Calculated properties

1. dhcp Al [P63/mmc]: DFT (r2SCAN) density 2.814 g/cm³, mean distance to the nearest neighbour 2.818 Å, lattice constant a 2.818 Å, lattice constant c 9.260 Å, shortest distance from Al to another atom 2.818 Å [experimental value: Al (phase not stated): density 2732 kg/m³, or 2.732 g/cm³ (100 K)]
2. S2 Se1 Sn4 Te1 [Pm]: rVV10 density 5.339 g/cm³, mean distance to the nearest neighbour 2.751 Å, lattice constant a 4.699 Å, lattice constant b 4.223 Å, lattice constant c 11.69 Å, β of the conventional cell 90.35 °
3. Pd2 S1 Se1 Te2 [P3m1], ordering with P3m1 symmetry, 25% of pairs unlike: PBE+D3(BJ) density 7.763 g/cm³, mean distance to the nearest neighbour 2.581 Å, lattice constant a 3.871 Å, lattice constant c 19.09 Å
4. Ge1 Hf1 Se8 Si1 Zr1 [I-4]: DFT (PBE) density 6.046 g/cm³, mean distance to the nearest neighbour 2.474 Å, lattice constant a 6.268 Å, lattice constant c 14.01 Å, mean distance from the Se site to its first shell of neighbours 2.423 Å
5. Co2 In1 Sb1 [P21]: DFT (PBE) density 8.803 g/cm³, mean distance to the nearest neighbour 2.482 Å, lattice constant a 5.075 Å, lattice constant b 5.022 Å, lattice constant c 5.325 Å, β of the conventional cell 99.86 °
6. Ag1 Ca6 In1 [P-6m2]: DFT (PBEsol) density 3.079 g/cm³, mean distance to the nearest neighbour 3.442 Å, lattice constant a 7.163 Å, lattice constant c 5.621 Å, mean distance from the Ca site to its 12 nearest neighbours 3.544 Å
7. N2 Pb1 Ti1 [P-6m2]: DFT (PBE) density 7.582 g/cm³, mean distance to the nearest neighbour 2.231 Å, lattice constant a 3.864 Å, lattice constant c 4.796 Å, mean distance from the Pb site to its 5 nearest neighbours 2.298 Å
8. Br2 Ge1 I1 Rb1 [P4/mmm]: DFT (PBE) density 3.979 g/cm³, mean distance to the nearest neighbour 3.053 Å, lattice constant a 5.554 Å, lattice constant c 6.018 Å, mean distance from the Ge site to its 6 nearest neighbours 2.854 Å
9. Lu1 Mg2 [P63/mmc]: DFT (PBEsol) density 5.018 g/cm³, mean distance to the nearest neighbour 3.219 Å, lattice constant a 3.264 Å, lattice constant c 16.04 Å, mean distance from the Lu site to its 12 nearest neighbours 3.286 Å
10. Ge1 O4 Ti1 [P21/c]: DFT (PBE) density 4.990 g/cm³, mean distance to the nearest neighbour 1.921 Å, lattice constant a 5.440 Å, lattice constant b 4.548 Å, lattice constant c 5.418 Å, β of the conventional cell 113.7 °
11. Co1 Ir1 Si4 [R-3m]: DFT (PBEsol) density 7.265 g/cm³, mean distance to the nearest neighbour 2.314 Å, lattice constant a 3.853 Å, lattice constant c 19.39 Å, mean distance from the Ir site to its 8 nearest neighbours 2.447 Å
12. Ag1 In1 [P4/mmm], initial space group Cmmm: DFT (r2SCAN) density 9.044 g/cm³, mean distance to the nearest neighbour 3.056 Å, lattice constant a 3.097 Å, lattice constant c 4.262 Å, shortest distance from Ag to another atom 3.056 Å
13. Sr2HfSnO6 [P4/mmm]: DFT (PBEsol) density 6.956 g/cm³, mean distance to the nearest neighbour 2.206 Å, lattice constant a 5.757 Å, lattice constant c 4.095 Å, mean distance from the Sr site to its first shell of neighbours 2.880 Å
14. bcc Ta: DFT (PBEsol) density 16.96 g/cm³, mean distance to the nearest neighbour 2.844 Å, lattice constant a 3.284 Å, mean distance from the Ta site to its 8 nearest neighbours 2.844 Å [experimental value: density 16600 kg/m³, or 16.6 g/cm³ (at STP), a = 3.3 Å (bcc, 298 K)]
15. Ge3 S2 Te1 [I4/mmm]: DFT (LDA) density 5.401 g/cm³, mean distance to the nearest neighbour 2.635 Å, lattice constant a 3.913 Å, lattice constant c 16.45 Å, mean distance from the Ge site to its 6 nearest neighbours 2.760 Å
16. Co4 Ta1 V1 [F-43m]: DFT (PBEsol) density 11.15 g/cm³, mean distance to the nearest neighbour 2.436 Å, lattice constant a 6.531 Å, mean distance from the V site to its 16 nearest neighbours 2.737 Å
17. As3 Ga2 P1 Sb2 [R3m]: DFT (PBEsol) density 5.044 g/cm³, mean distance to the nearest neighbour 2.528 Å, lattice constant a 3.942 Å, lattice constant c 46.86 Å, mean distance from the Sb site to its 4 nearest neighbours 2.776 Å
18. ZrSSe [P3m1]: PBE+D3(BJ) density 4.880 g/cm³, mean distance to the nearest neighbour 2.595 Å, lattice constant a 3.680 Å, lattice constant c 5.869 Å, mean distance from the Zr site to its 6 nearest neighbours 2.618 Å
19. Bi2 Li1 Na1 O6 [R3]: DFT (PBEsol) density 7.151 g/cm³, mean distance to the nearest neighbour 2.116 Å, lattice constant a 5.530 Å, lattice constant c 14.31 Å, mean distance from the Na site to its 3 nearest neighbours 2.226 Å
20. Ni2 Pt1 Si4 Zr1 [Pm], under an applied pressure of 16 GPa: DFT (PBEsol) density 8.373 g/cm³, mean distance to the nearest neighbour 2.308 Å, shortest distance from Ni to its first shell of neighbours 2.077 Å, longest distance from Ni to its first shell of neighbours 2.971 Å, change in volume -8.612 %
21. P2 S5 [Fdd2]: DFT (PBEsol) density 2.149 g/cm³, mean distance to the nearest neighbour 2.001 Å, lattice constant a 9.666 Å, lattice constant b 21.11 Å, lattice constant c 6.735 Å, mean distance from the S site to its first shell of neighbours 2.088 Å [experimental value: P2 S5 (triclinic, P-1): density 2.03 g/cm³]
22. Sr2HfTiO6 [Fm-3m], +1.6% biaxial strain in the (001) plane: DFT (PBE) density 6.088 g/cm³, mean distance to the nearest neighbour 2.169 Å, shortest distance from O to its first shell of neighbours 1.947 Å, longest distance from O to its first shell of neighbours 2.103 Å, strain normal to the (001) plane -0.830 %
23. ordered ZnS0.5Se0.5 [F-43m]: DFT (PBEsol) density 4.827 g/cm³, mean distance to the nearest neighbour 2.357 Å, lattice constant a 11.00 Å
24. Sb2 Sc2 Se1 Te5 [Pm]: DFT (PBE) density 5.511 g/cm³, mean distance to the nearest neighbour 2.883 Å, lattice constant a 7.267 Å, lattice constant b 4.195 Å, lattice constant c 10.66 Å, β of the conventional cell 103.0 °
25. AgHg2GaS4 [Pmn21]: DFT (r2SCAN) density 6.171 g/cm³, mean distance to the nearest neighbour 2.388 Å, lattice constant a 8.171 Å, lattice constant b 6.970 Å, lattice constant c 6.681 Å, mean distance from the Hg site to its 4 nearest neighbours 2.570 Å
26. ordered Ti0.5Hf0.5S2 [Cmmm]: DFT (PBEsol) density 4.787 g/cm³, mean distance to the nearest neighbour 2.421 Å, lattice constant a 8.345 Å, lattice constant b 8.417 Å, lattice constant c 3.502 Å, mean distance from the Ti site to its 6 nearest neighbours 2.409 Å
27. Al2 Ga1 N4 Y1 [Cmmm]: DFT (PBE) density 5.300 g/cm³, mean distance to the nearest neighbour 2.131 Å, lattice constant a 6.192 Å, lattice constant b 8.659 Å, lattice constant c 3.139 Å, mean distance from the Ga site to its 6 nearest neighbours 2.108 Å
28. Ge1 Hf2 N4 [Pm]: DFT (PBEsol) density 7.850 g/cm³, mean distance to the nearest neighbour 1.944 Å, lattice constant a 8.075 Å, lattice constant b 3.353 Å, lattice constant c 8.509 Å, β of the conventional cell 116.9 °
29. Ga1 Pb3 [Fm-3m]: DFT (PBE) density 9.726 g/cm³, mean distance to the nearest neighbour 3.372 Å, lattice constant a 7.787 Å, mean distance from the Ga site to its 8 nearest neighbours 3.372 Å
30. body-centered cubic Mo: DFT (PBEsol) density 10.37 g/cm³, mean distance to the nearest neighbour 2.713 Å, lattice constant a 3.132 Å, mean distance from the Mo site to its 8 nearest neighbours 2.713 Å [experimental value: density 10.2 g/cm³ (cubic), a = 3.15 Å]
31. fcc Sn: DFT (PBE) density 7.039 g/cm³, mean distance to the nearest neighbour 3.409 Å, lattice constant a 4.820 Å, mean distance from the Sn site to its 12 nearest neighbours 3.409 Å [experimental value: Sn (white, I41/amd): density 7.304 g/cm³ (293.15 K)]
32. Al1 Ga2 N4 Sc1 [P-42m]: DFT (PBEsol) density 4.689 g/cm³, mean distance to the nearest neighbour 1.942 Å, lattice constant a 4.579 Å, lattice constant c 4.516 Å, mean distance from the Sc site to its 4 nearest neighbours 2.055 Å